Simulation summary

Crystal  Space group  Method  Separation of the closest pair of atoms [Å]
Bi₃SbTe₂  C2/c  PBEsol  3.112
PdAuBi4  P21/c  r2SCAN  2.777
Sr₃Mg₂Al₄ intermetallic  C2/m  PBEsol  2.722
CaBiS₂Br  C2/m  HSE06  2.571